SnC4 (space group R3m)
functional: PET-OMat-S (machine-learned potential)
ΔHf: 1.31 eV per atom